Calculated properties

Q: What does harmonic transition-state theory on rev-vdW-DF2 give for CH2NH(a) → CH2N(a) + H(a) on the Ru(10-11) facet (remark: this method missed its lab check on barriers)?
A: The log10 k_fwd (s⁻¹) at 200 °C is 3.2, the log10 k_fwd (s⁻¹) at 300 °C is 5.0, the log10 k_fwd (s⁻¹) at 400 °C is 6.3, the log10 kb (s⁻¹ per site, unit coverages) at 300 °C is 1.7 and the base-10 logarithm of the reactive sticking coefficient at 300 °C is 0.0.

Task: estimate the harmonic transition-state theory on RPBE//rev-vdW-DF2 result for the reaction Si2H6* → 2 SiH3* on Mo(110) precovered with 3.6 Br per nm² (1.12 nm² cell) (remark: it may split as it lands; only an estimate, as no saddle converged; further bonds break past the saddle).
Answer: log10 k_fwd (s⁻¹) at 200 °C 11.0, log10 k_fwd (s⁻¹) at 300 °C 11.1 and log10 k_fwd (s⁻¹) at 400 °C 11.2